| crystal | symmetry | case | method | result |
|---|---|---|---|---|
| CsI2F | P4/mmm, #123 | - | r2SCAN+rVV10 | net spin moment 0.00 μB per atom |
| CaYNiH5 | I4mm | - | phonons alone in r2SCAN, at 300 K | electron mean free path λ at 300 K (r2SCAN) 19.2 nm |
| LuHfC2 | R-3m, #166 | - | r2SCAN meta-GGA | net spin moment 0.00 μB per atom |
| Na2CaHg | P4mm, #99 | - | r2SCAN+rVV10, from the optical spectrum | ħω_p (Drude) 4.52 eV |
| Cd2ZnTeO6 | R3 | - | r2SCAN meta-GGA | m_e* 0.24 m_e |
| LuYRh2 | Fm-3m | - | anisotropic Eliashberg theory in r2SCAN | r2SCAN superconducting critical temperature from the anisotropic Eliashberg equations 0.0 K |
| BaCo2In6Ga3 | P6/mmm, #191 | - | DFT (PBEsol) | net spin moment 0.00 μB per atom |
| Mg2PtSb | F-43m, #216 | - | r2SCAN, for the best-conducting or the mean polarisation | first plasmon energy E_p (best-conducting or mean polarisation) 15.56 eV |
| Cs2AgAuS2 | C2/m, #12 | - | r2SCAN+rVV10 | formation enthalpy -0.85 eV/atom |
| Zr4PdCd | P4/mmm, #123 | - | phonons alone in r2SCAN, at 300 K | electron mean free path λ at 300 K (r2SCAN) 3.4 nm |
| MoAsTe | R-3m | no spin | r2SCAN+D4 | average volume per atom 22.3 Å3/atom |
| K12Ti2SiS12 | P-421c, #114 | gap: HSE06, wavelength: 589, thickness: 500 | r2SCAN with independent particles and HSE06's gap, at 589 nm | index of refraction at λ = 589 nm (if hν is below the direct bandgap) 2.00; optical birefringence at λ = 589 nm (provided ħω is below the direct bandgap) 0.035 |